GaIrZr4 [P4/mcc] was studied in DFT-r2SCAN, where its formation energy per atom equals -0.61 eV per atom.